DFT results

Calculations on the aqueous conversion of [Hf(C2H5NO2)(OH)2(H2O)3]²⁺ (distorted pentagonal bipyramidal, singlet, ligand bound by 2 carboxyl O, protonated at amine N) to [Hf(C2H5NO2)(OH)2(H2O)5]²⁺ (dodecahedral, singlet, ligand bound by 1 carboxyl O, protonated at amine N) (balanced by liquid water; ligand, in any protonation state: glycinate) with LC-ωPBE-D3(BJ)/SMD//B3LYP-D4 with no outer waters (remark: not checked against measurements) yield a standard-state Gibbs free energy change (25 °C) of 35.8 kJ/mol. Calculations on dissociative electron capture by gaseous YCl2(SH) to give YCl(SH) + Cl⁻ with r²SCAN-D4//ωB97X-D3(BJ) (remark: not checked against measurements) yield a reaction threshold energy from thermochemistry at 0 K of 1.84 eV. With TASK on r²SCAN+rVV10 geometries, we obtain for a wurtzite-phase AlN(0001) layer between two tungsten (111) contacts held at the same potential (8 cation layers, mismatch taken up by straining the bcc W, abrupt interfaces, no domain walls) (remark: not checked against measurements) an out-of-plane electric field in the film (negative when opposite to the polarization) of -1.7 MV/cm. Calculations on tantalum at an interstitial site (Ta_i) in anatase (titanium dioxide) (μi = μi(pure element) for every species) with r²SCAN with HSE06 band edges (remark: a lower state may be missing; an unsure finite-size correction; not checked against measurements) yield an E_form (EF at midgap) of -7.13 eV and a most stable charge state with the Fermi level at midgap of 5 e. With ωB97M-V//ωB97X-D3(BJ), we obtain for the gas-phase dissociation SiF4(PMe3)⁻ (in loosely held pieces) → SiF4⁻ + PMe3 (remark: not checked against measurements; the ion is at best metastable; a dipole-bound anion wouldn't show in this basis) a dissociation energy (T = 0 K) of 0.28 eV. Calculations on wurtzite AlN co-doped with Ca (12.5% of cation sites) and Hf (12.5% of cation sites) (zero stress, single Al36Ca6Hf6N48 SQS, homogeneous polarization switching via the nonpolar h-BN-like phase) with r²SCAN+rVV10 yield a volume per cation at the transition state of 22.12 Å^3, a lattice parameter ratio c/a of the transition-state structure of 1.276 and a calculated band-gap energy (at the transition state) of 1.79 eV. Calculations on the vacancy–aluminum complex (VO–AlHf) in ordered Hf0.5Zr0.5O2 (space group Pc) (atomically ordered alloy, global-minimum geometry for each charge state q) with r2SCAN meta-GGA (remark: not checked against measurements) yield a relaxation volume for q = +1, EF at the VBM of -0.1 Å^3, an Ω_rel for q = +1 with EF at the conduction-band minimum of 1.9 Å^3, a strain derivative of the defect formation energy, dE_f/dε, for biaxial tension in the (001) plane, q = +1, EF at the VBM of 26 meV/% and a formation energy change per unit tensile strain under [100] uniaxial stress, q = +1, EF at the valence band maximum of -14 meV/%. Calculations on a Si dangling bond (backed by two O and one Si) near the interface of SiO2 on Si(110) (1.4 Å into the amorphous SiO2 from interface 1, total charge 0, reaction: Si-H + H2O → Si-OH + H2) with RPBE (remark: one path at one site in one model; the products have a lower arrangement; not checked against measurements) yield a reverse reaction barrier of 1.48 eV and a reaction energy ΔEr (EFS − EIS) of 0.19 eV. With r²SCAN+rVV10, we obtain for a C atom (in C12H14Hf; bonded to 3 C and Hf; one of 2 alike) of the adsorbed product of the step O-Hf(MeCp)2(OMe)* + H → O-Hf(MeCp)2* + MeOH (earlier: Hf(MeCp)2Me(OMe) binds at O-H and loses Me as CH4) on low-cristobalite SiO2 (101) facet terminated by single silanols at 4.9/nm² (surface coverage 0.61 nm⁻²) (remark: the product may have lower forms) a shortest C-C bond distance of 1.42 Å, a maximum bond distance r_max(C–C) of 1.50 Å, a carbon–hafnium bond length of 2.53 Å and a height relative to the topmost heavy atom of the surface before adsorption of 2.0 Å. With optB88-vdW//rev-vdW-DF2, we obtain for the CH3C(C)NH2 adsorbate on Co(0001) (remark: the same calculation in rev-vdW-DF2 missed its lab check) a formation energy referenced to gas-phase CH4, NH3 and H2 of 2.57 eV. Calculations on a Zn atom (neighbours O at 1.90, 1.95, 2.02 and 2.02 Å; nearest metal Ga at 2.81 Å; 2.21 Å from the defect) at an O vacancy (charge +2; the missing O was bonded to 1 Ga and 2 Zn; nearest metals Ga at 1.8 Å, Zn at 2.1 Å, Zn at 2.2 Å, Ga at 3.2 Å and Zn at 3.5 Å) in amorphous gallium zinc oxide with an atomic Ga:Zn ratio of 1:1 with r2SCAN meta-GGA (remark: such values missed their lab check; a learned potential made the glass) yield a ⁶⁷Zn NMR quadrupolar coupling parameter C_Q of -15.6 MHz and an asymmetry parameter of the nuclear quadrupole interaction of 0.86. Calculations on the reaction Ru(CH3)F4* → RuF4* + CH3* on Al-terminated RuAl(100) with harmonic transition-state theory on optB88-vdW//rev-vdW-DF2 (remark: the same calculation in rev-vdW-DF2 missed its lab check on barriers; further bonds break past the saddle) yield a decadic logarithm of the forward rate coefficient in s⁻¹ at 200 °C of -12.9, a decadic logarithm of the forward rate coefficient in s⁻¹ at 300 °C of -8.5, a decadic logarithm of the forward rate coefficient in s⁻¹ at 400 °C of -5.3 and a log10 of the reverse rate coefficient in s⁻¹ per surface site at 300 °C, for unit coverages of the reacting species of -11.8. Calculations on a surface In atom (bonded to 5 O; 1.3 Å below the surface's top heavy atom; one of 3 alike) of (111) facet of In2O3 in the bixbyite structure, hydroxylated to 3.4 bridging OH per nm² with r²SCAN ΔSCF on r²SCAN+rVV10 geometries (remark: its calibration, in a metal, may not carry over) yield a binding energy Eb of the indium 3d5/2 level with respect to the vacuum level on a scale anchored to one measured peak of 448.44 eV. With transition-state theory on optB88-vdW//r²SCAN+rVV10 (no better than guessing on published processes), we obtain for the initial uptake of bis(ethylcyclopentadienyl)ruthenium with no inhibitor on TiN(111), with a full layer of O in the places of the next N, and H on one O in three versus methylated amorphous SiO2 (a model of SiOCH), with 2.8 Si-CH3 and 1.4 OH per nm² (partial pressure of the precursor: 10 Pa) (remark: r2SCAN+rVV10 missed its lab check on sticking probabilities; first steps on ideal surfaces, not a film's selectivity; one patch of a glass that a learned potential made; the limits are for a further step that takes 1 s or no time; the slab may have a lower form; this approach missed its lab check on selectivity; uptake on SiOCH may be too high; uptake on oxidised TiN is rough) a lower limit of log10 of the uptake rate on oxidised TiN over that on SiOCH at 150 °C of 2.2 and an upper bound on log10(rox-TiN/r_SiOCH) at 150 °C of 18.1. Calculations on the gas-phase reaction SiH3(NiPr2) + H2O → SiH2(NiPr2)(OH) + H2 with CCSD(T)//PBE0-D3(BJ) yield an enthalpy change of the reaction at 298 K of -98.2 kJ/mol. Calculations on near-interfacial V_O in an amorphous HfO2/InGa3Zn2O8 bilayer, both layers amorphous (1.0 Å deep in a-HfO2, measured from interface 1) with TASK (remark: one site in one model; one charge is only metastable; the same calculation in HSE06 missed its lab check) yield a thermodynamic charge-state transition energy (+1/0) measured from the valence band top of amorphous InGa3Zn2O8 of 3.48 eV. Calculations on the gas-phase reaction Mo(acac)3 + NH3 → Mo(NH2)(acac)2 + Hacac (acac: acetylacetonato) with ωB97M(2)//PBE0-D3(BJ) (remark: not checked against measurements; the saddle lies below the separated products; the barrier from the reactants' complex may be much higher) yield an apparent enthalpy barrier of the single step at 298 K, relative to infinitely separated reactants of 136.6 kJ/mol. With r²SCAN on HSE06 geometries, we obtain for nitrogen at an interstitial site (N_i) in 4H-silicon carbide (space group P6_3mc) (4H polytype, charge 0, spin 1/2, about Cs symmetry, nucleus: C with 4 Si at 1.84 to 1.89 Å, 3.83 Å from the atom with the most spin) (remark: in a test radical the isotropic part was over 25% off the all-electron value) a ¹³C Fermi contact term a of 13.8 MHz and a b(¹³C) (where A∥ = a + 2b) of 1.79 MHz. Calculations on perovskite SrTiO3 with 3 Zr for Ti in 8 formula units (one quasi-random cell, stress-free, space group P1, pseudocubic axes a ≤ b ≤ c) with DFT (PBEsol) (remark: the same calculation in r2SCAN+rVV10 missed its lab check; the cell is polar, so this may be a frozen ferroelectric's response; omits the quantum motion that keeps real SrTiO3 non-polar) yield a soft-mode wavenumber along a of 85 1/cm, a soft-mode frequency (E ∥ b) of 192 1/cm, an ω_soft (E ∥ c) of 69 1/cm, a soft-mode fraction of the ionic dielectric constant along a of 0.12, a ratio of the soft-mode dielectric strength to the ionic permittivity along b of 0.14 and a c-axis soft-mode contribution normalized to the c-axis ionic dielectric constant of 0.10. With r²SCAN+rVV10, we obtain for a free-standing (110) film of 8 cation layers cut from monoclinic (P21/c) HfO2 (with 3 H2O taken up on each face per 38 Å² cell) (remark: this method missed its lab check) an E_surf (mean of both faces, relative to the crystal and free H2O at 0 K) of -0.28 J/m^2 and an E_ads per H2O on the clean slab (negative if exothermic) of -1.717 eV. With r²SCAN ΔSCF on r²SCAN+rVV10 geometries, we obtain for a C atom (in CH3AlCl; bonded to 3 H and Al) of reacted AlMe2Cl (split into CH3AlCl (on Ni and Si) and CH3 (on Si)) on clean NiSi(010) (Pnma setting, b the shortest axis) (surface coverage 0.89 nm⁻²) (remark: not checked against measurements; the thin slab distorts; the surface is metastable, as it has a lower form; other products may be lower) a chemical shift of the carbon 1s binding energy relative to carbon bound to 3 H and Al in vapour-phase dimethylaluminium chloride, after adding the work function that the surface has before adsorption of -1.83 eV, an initial-state part of the C 1s shift (relative to C bonded to 3 H and Al in gaseous AlMe2Cl, after adding the adsorbate-free surface's work function) of 0.11 eV and a final-state (screening) part of the C 1s shift (relative to C bonded to 3 H and Al in gaseous AlMe2Cl, after adding the adsorbate-free surface's work function) of -1.94 eV. With r2SCAN meta-GGA, we obtain for nickel at an interstitial site (Ni_i) in α-alumina (remark: a lower state may be missing) a m_loc(Ni), q = +3, PAW-sphere projection of 0.78 μ_B, a m_loc(Ni), q = +2, PAW-sphere projection of 1.54 μ_B and a m_loc(Ni), q = +1, PAW-sphere projection of 0.88 μ_B. Calculations on rock salt-type AlN:Sc (41.7% of cations) (zero pressure, one Al28Sc20N48 SQS) with DFT (PBEsol) (remark: the same calculation in r2SCAN+rVV10 missed its lab check) yield a relative energy (wurtzite phase = 0) of -78.8 meV per formula unit. Calculations on polar o-ZrO2 with 3.12% of the cations replaced by Zn and 1.56% of the O sites left vacant as compensation (coherently strained (001) film, 0% biaxial, disorder represented by one Zr31ZnO63 quasirandom cell, single ferroelectric domain, 1-axis long, 3-axis parallel to the fluorite-referenced polarization) with DFT (PBEsol) (remark: not checked against measurements) yield a 33 component of the piezoelectric stress tensor e of -1.42 C/m², a 31 component of the piezoelectric stress tensor e of -1.51 C/m², a 32 component of the piezoelectric stress tensor e of -1.81 C/m², a 15 component of the piezoelectric stress tensor e of -0.22 C/m² and a 24 component of the piezoelectric stress tensor e of 0.73 C/m².